DFT results

r2SCAN+rVV10 gives half-Heusler TiCoAs in F-43m (at 2.5 GPa) (remark: without LO-TO splitting) an ω<sub>max</sub>(Γ) of 303 cm^-1.

PET-OMAD-S (machine-learned potential) gives HgMgSeTe in R3m a frequency of the lowest Γ-point optical mode (negative values denote imaginary frequencies) of 20.65 cm^-1.

r2SCAN meta-GGA gives PbSrTi2O6 in P4mm (remark: without LO-TO splitting) an ω<sub>max</sub>(Γ) of 788 cm^-1.

MACE-MPA-0 (machine-learned potential) gives C15 Zn<sub>2</sub>Zr in Fd-3m (remark: without LO-TO splitting) an ω<sub>max</sub>(Γ) of 190 cm^-1.